Relaxed structures from a DFT study of gaseous Ti(NCO)(NMe2)3; name: tris(dimethylamido)(isocyanato)titanium

They can include metastable forms and fragments. An ion may have rearranged or come apart. Learned potentials proposed many of the starting structures.

The neutral form of Ti(NCO)(NMe2)3 (7 C, 18 H, 4 N, 1 O and 1 Ti atoms, singlet), relaxed in ωB97X-D3(BJ):
31
pbc="F F F"
Ti 0.334 -0.267 -0.106
O 3.674 -2.837 -1.163
C 2.761 -2.147 -0.874
N 1.837 -1.449 -0.582
C -2.535 -1.256 -0.149
N -1.18 -1.257 0.354
C -0.921 -2.259 1.373
H -2.803 -2.233 -0.595
H -2.651 -0.479 -0.918
H -3.263 -1.049 0.659
H -1.559 -2.107 2.264
H -1.099 -3.283 0.993
H 0.131 -2.211 1.704
C 2.017 1.544 1.163
N 0.772 0.818 1.348
C 0.149 1.024 2.635
H 1.865 2.638 1.237
H 2.777 1.25 1.911
H 2.442 1.334 0.166
H -0.779 0.439 2.703
H -0.106 2.09 2.792
H 0.817 0.717 3.463
C -0.216 2.28 -1.663
N -0.119 0.844 -1.535
C -0.355 0.116 -2.77
H 0.51 2.672 -2.401
H -1.227 2.586 -1.996
H -0.019 2.759 -0.693
H -1.373 0.301 -3.163
H 0.374 0.395 -3.554
H -0.255 -0.971 -2.603

The cation of Ti(NCO)(NMe2)3 (7 C, 18 H, 4 N, 1 O and 1 Ti atoms, charge +1, doublet), relaxed in ωB97X-D3(BJ):
31
pbc="F F F"
Ti 0.534 -0.137 -0.26
O 3.546 -2.516 -2.066
C 2.717 -1.938 -1.491
N 1.856 -1.348 -0.877
C -2.44 -0.975 0.366
N -1.044 -1.323 0.415
C -0.74 -2.588 1.039
H -3.011 -1.778 -0.135
H -2.586 -0.028 -0.168
H -2.838 -0.892 1.394
H -1.187 -2.629 2.048
H -1.189 -3.406 0.447
H 0.345 -2.743 1.1
C 2.215 0.514 2.076
N 0.991 0.701 1.307
C 0.05 1.657 1.878
H 2.764 1.466 2.16
H 1.981 0.157 3.093
H 2.864 -0.222 1.582
H -0.871 1.708 1.273
H 0.489 2.668 1.923
H -0.234 1.354 2.9
C -0.495 2.407 -1.571
N -0.188 0.987 -1.518
C -0.408 0.283 -2.783
H 0.095 2.896 -2.364
H -1.565 2.569 -1.791
H -0.252 2.893 -0.617
H -1.464 0.358 -3.091
H 0.227 0.696 -3.584
H -0.161 -0.79 -2.683

The anion of Ti(NCO)(NMe2)3 (7 C, 18 H, 4 N, 1 O and 1 Ti atoms, charge -1, doublet), relaxed in ωB97X-D3(BJ):
31
pbc="F F F"
Ti 0.448 -0.331 0.016
O 3.865 -3.182 -0.167
C 2.923 -2.437 -0.14
N 1.988 -1.709 -0.119
C -2.341 -0.558 1.14
N -1.202 -1.248 0.596
C -1.529 -2.584 0.17
H -3.191 -0.491 0.42
H -2.068 0.472 1.422
H -2.746 -1.056 2.053
H -1.877 -3.225 1.012
H -2.339 -2.609 -0.598
H -0.642 -3.076 -0.265
C 1.599 2.276 0.991
N 0.852 1.087 1.313
C 0.581 0.983 2.724
H 1.051 3.209 1.261
H 2.579 2.324 1.519
H 1.805 2.316 -0.092
H 0.026 0.054 2.938
H -0.031 1.834 3.104
H 1.51 0.966 3.339
C -0.537 1.746 -1.94
N 0.166 0.504 -1.75
C 0.299 -0.235 -2.978
H -0.002 2.438 -2.631
H -1.557 1.605 -2.368
H -0.655 2.271 -0.977
H -0.683 -0.473 -3.451
H 0.891 0.316 -3.745
H 0.82 -1.191 -2.796

The neutral form of Ti(NCO)(NMe2)2 (5 C, 12 H, 3 N, 1 O and 1 Ti atoms, doublet), relaxed in ωB97X-D3(BJ):
22
pbc="F F F"
Ti -0.289 -0.448 -0.318
O -2.311 -3.635 -2.463
C -1.763 -2.766 -1.89
N -1.205 -1.879 -1.308
C -0.592 1.223 2.163
N -1.17 0.391 1.129
C -2.598 0.177 1.297
H 0.498 1.312 2.029
H -0.766 0.793 3.168
H -1.021 2.244 2.156
H -3.158 1.131 1.26
H -2.989 -0.472 0.496
H -2.824 -0.312 2.264
C 2.189 1.253 -0.432
N 1.457 0.066 -0.824
C 2.195 -0.781 -1.747
H 2.472 1.859 -1.314
H 1.575 1.892 0.221
H 3.118 1 0.114
H 2.45 -0.241 -2.679
H 1.595 -1.663 -2.026
H 3.138 -1.145 -1.297

The cation of Ti(NCO)(NMe2)2 (5 C, 12 H, 3 N, 1 O and 1 Ti atoms, charge +1, singlet), relaxed in ωB97X-D3(BJ):
22
pbc="F F F"
Ti 0.617 0.432 -0.037
O 3.424 1.885 2.787
C 2.688 1.481 1.99
N 1.921 1.053 1.151
C -0.1 -1.792 -1.629
N 0.791 -1.284 -0.587
C 1.788 -2.241 -0.106
H -0.732 -0.984 -2.035
H -0.755 -2.586 -1.236
H 0.493 -2.199 -2.464
H 2.429 -2.574 -0.938
H 2.419 -1.777 0.665
H 1.285 -3.12 0.329
C -2.393 0.558 -0.246
N -1.077 1.099 0.078
C -1.132 2.433 0.693
H -3.025 0.55 0.657
H -2.886 1.183 -1.01
H -2.316 -0.47 -0.619
H -1.686 2.397 1.644
H -1.633 3.14 0.012
H -0.119 2.815 0.901

The anion of Ti(NCO)(NMe2)2 (5 C, 12 H, 3 N, 1 O and 1 Ti atoms, charge -1, triplet), relaxed in ωB97X-D3(BJ):
22
pbc="F F F"
Ti -0.453 -0.519 -0.52
O -2.35 -4.449 -1.495
C -1.81 -3.403 -1.25
N -1.272 -2.373 -1.014
C -2.36 1.041 1.305
N -1.119 0.329 1.162
C -0.401 0.271 2.407
H -2.905 1.069 0.345
H -2.218 2.101 1.629
H -3.043 0.577 2.057
H -0.969 -0.244 3.218
H 0.551 -0.275 2.277
H -0.145 1.284 2.804
C 1.926 1.389 -0.635
N 1.297 0.201 -1.148
C 2.071 -0.412 -2.195
H 2.073 2.172 -1.416
H 1.31 1.832 0.165
H 2.936 1.186 -0.204
H 2.228 0.263 -3.069
H 1.567 -1.319 -2.571
H 3.087 -0.723 -1.852
